Formula & Space group & Method & Shear modulus (Hill average) [GPa] & Young's modulus (Hill average) [GPa] & Highest zone-centre vibration of the computed cell [cm⁻¹] & Energy of mixing from Sc2InN3 and Y2InN3 in the P4/mmm structure [meV/atom] & Poisson's ratio (Hill average) & Longitudinal speed of sound in a polycrystal [km/s] \\
\hline
YSc$_7$In$_4$N$_{12}$ & I4mm & MACE-MPA-0+D3(BJ) (machine-learned potential) & 128.2 & 313.3 & 600.2 & 14.19 & 0.222 & 7.769 \\